According to PBEsol, BeCdSi2P4 (No. 82) (8 GPa) has a volume of 17.3 Å³/atom.

At the PBEsol level, TaInS2 (P63/mmc) shows a volume of 20.3 Å³/atom.